Calculated properties

[optPBE-vdW] ordered SrMg0.8Zn0.2 (space group P4/mmm), Ga_Zn defect, sublattice concentration 1/4 (remark: doubtful: it includes the strain energy of another functional's geometry): substitution energy E_sub = -0.41 eV
[optB88-vdW] calcium tungstate (space group C2/c), Hf_Ca defect, sublattice concentration 1/4 (remark: doubtful: it includes the strain energy of another functional's geometry): substitution energy E_sub = 1.68 eV